{"formula": "tetragonal Pt5Al", "sg": "#123", "xc": "PET-OMAD-S (machine-learned potential)", "c44 [GPa]": 64.96, "ν_VRH": 0.385, "longitudinal wave speed cL in a polycrystal [km/s]": 4.115, "transverse elastic wave velocity in the polycrystal [km/s]": 1.780, "θD from elastic constants [K]": 244.4}